Computed values

| compound | space group | measured | functional | result |
|---|---|---|---|---|
| rhombohedral Sn2Au7K4 | No. 166 | - | DFT-r2SCAN | mass per unit volume 7.63 g/cm3; energy relative to competing phases 12 meV per atom; atomisation energy per atom 2.97 eV/atom; D(EF) 0.29 per eV per atom |
| CH4O2Se | P-1 | - | r²SCAN+D4 | mass per unit volume 2.58 g/cm3; energy relative to competing phases 322 meV per atom |
| CsBaCl3 | Pnma | - | r²SCAN+rVV10 | calculated Eg 5.4 eV |
| triclinic ZnLiHB2O5 | No. 1 | - | DD-r²SCANH with spin-orbit coupling | calculated Eg 8.2 eV |
| NaMnTe2 | Fd-3m | NaMnTe2 (P3m1): density 4.068 g/cm³ (single crystal, X-ray density, single-crystal X-ray diffraction) | DFT-r2SCAN | mass per unit volume 5.16 g/cm3; energy relative to competing phases 60 meV per atom; atomisation energy per atom 2.91 eV/atom; D(EF) 0.52 per eV per atom |
| GdBiI6 | P-31c | - | r²SCAN+rVV10 | net magnetic moment μ 0.9 μB per atom |
| ilmenite-type ZnGeO3 | R-3 | - | DFT-HSE06 | calculated Eg 4.4 eV |
| triclinic Co6LiO7 | No. 1 | - | r²SCAN+U | mass per unit volume 4.87 g/cm3; energy relative to competing phases 64 meV per atom |
| cubic Ru2ZrS4 | No. 227 | - | DFT-PBE | net magnetic moment μ 0.0 μB per atom |
| D019 Ti3Sn | P63/mmc | - | DFT-r2SCAN | volume per atom 18 A^3/atom |
| trigonal Zr8O | No. 164 | - | DFT-r2SCAN | mass per unit volume 6.56 g/cm3; atomisation energy per atom 5.95 eV/atom; D(EF) 1.089 per eV per atom |
| CuB5S4 | I-4 | - | the RPA on the volume (on PBEsol's orbitals) | equilibrium volume V0 within the random phase approximation (RPA) 11.71 A^3/atom |